First-principles data

PBE+D3 run on rock-salt calcium monoselenide finished: calculated energy band gap = 1.98 eV; vs measured: band gap = 3.85 eV (NaCl type, single crystal, 2 K, indirect, X conduction band to Gamma valence band)